compound, space group, functional, shear elastic modulus [GPa], E [GPa]
MgCrAs (magnesium chromium arsenide), P4/nmm, r2SCAN+rVV10, 44, 111
FeNiGe (iron nickel germanide), Cmcm, r2SCAN, 48, 131
Na2CoAlO4 (sodium cobalt aluminum oxide), P2/m, r2SCAN, 108, 263
magnesium pyroarsenate, Fd-3m, r2SCAN, 141, 344
Li2V3O5 (lithium vanadium oxide), P-1, r2SCAN+U, 103, 252
Sr4NiRuO8 (strontium nickel ruthenium oxide), Cmmm, r2SCAN, 66, 169
Rh2Si3S3, R-3, r2SCAN, 81, 202
L10 FePt, P4/mmm, r2SCAN, 89, 234
CuCoO3 (copper cobalt oxide), P-1, r2SCAN+U+rVV10, 85, 224
Tl2YOsO7 (thallium yttrium osmium oxide), Cmmm, r2SCAN, 67, 177
Al2VO4 (aluminum vanadium oxide), R-3m, r2SCAN, 51, 127
LiLa3Rh8, R3m, r2SCAN, 39, 108
Ca9SiSb2N2, P-3m1, r2SCAN, 42, 97
Al2Sb3F15, R3, r2SCAN, 14, 37
Nb3Fe2CoB (niobium iron cobalt boride), Fd-3m, r2SCAN, 88, 228
Mn2Cu intermetallic, Immm, r2SCAN, 63, 155
AlSi2C2N, Cmc21, r2SCAN, 173, 411
lithium iron fluorosulfate, P-1, r2SCAN+U, 32, 84
YMnC (yttrium manganese carbide), P4_2/nnm, r2SCAN, 64, 160
HoVO4, I41/a, r2SCAN, 67, 178
Y2Fe3Ru intermetallic, R-3m, PBEsol, 48, 129
Fe11CuAl22 intermetallic, P4/mmm, r2SCAN, 114, 264
Co2Rh intermetallic, Pnma, r2SCAN, 94, 248
ordered BeTe0.5Se0.5, I-42d, r2SCAN, 49, 119
TaOsIr intermetallic, Ama2, r2SCAN, 86, 237
MgGeP2, Pna21, r2SCAN, 35, 89
Li3Mg2Ni2RuO8, Fmm2, r2SCAN+U, 91, 225
Ca2Bi2(PO4)3Cl, P1, r2SCAN+rVV10, 33, 86
ZnCoSe2 (zinc cobalt selenide), P-4m2, r2SCAN+rVV10, 28, 74
CoPt3 intermetallic, P-6m2, r2SCAN, 65, 179
Al3MoO6 (aluminum molybdenum oxide), R3, r2SCAN+U, 123, 314
cobalt arsenate, Cmce, r2SCAN+U, 61, 159